Compound & Symmetry & Case & Method & Remark & Result \\
\hline
2H-WS2 & P63/mmc & vacancy of S, 2H polytype, at the measured lattice, charge 0, atom: W with 5 S at 2.37 to 2.40 Å, 2.4 Å from the defect & HSE06 ΔSCF on r²SCAN geometries & such values missed their lab check, which had only other elements & core-level W 4f binding-energy shift (relative to the perfect crystal) -0.07 eV \\
a-HfO2/1L-WSe2 heterostructure & - & W atom (bonded to 6 Se at 2.51 to 2.53 Å; 3.2 Å into the monolayer WSe2 from the interface) in a stack & r²SCAN ΔSCF on HSE06+D3(BJ) geometries & atoms' shifts narrowly missed their lab check; one small model of the interface & core-level W 4f binding-energy shift (relative to the mean line inside the monolayer WSe2) -0.01 eV \\
InGaZnO4 & P2/m & N(O)–W(In) pair, Ga and Zn ordered in rows, charge +2, on the In site with 6 O at 2.17 to 2.23 Å and the O site with 1 Ga at 1.94 Å and 3 In at 2.21 to 2.23 Å, atom: W with 1 N at 1.80 Å and 5 O at 1.95 to 2.35 Å, part of the defect & PBEsol ΔSCF on r²SCAN geometries & such values missed their lab check, which had only other elements; less sure, as charge may have moved towards the hole & core-level W 4f binding-energy shift (relative to W on Ga's site at charge +3) -1.13 eV \\